trigonal Hf4Se7S [P3m1], shells: S 3p Se 4p by PBEsol-1/2 on S 3p and Se 4p => Eg (PBEsol-1/2 on S 3p, Se 4p) 1.71 eV